{"compound": "Mg₂Cu₃P", "space_group": "R-3m", "method": "PBEsol", "bulk modulus B_0 [GPa]": 105}
{"compound": "Li₂MgSnTe₄", "space_group": "P2/m", "method": "r²SCAN+SOC", "remark": "doubtful: it includes the strain energy of another functional's geometry", "ΔH_f [eV per atom]": -0.71}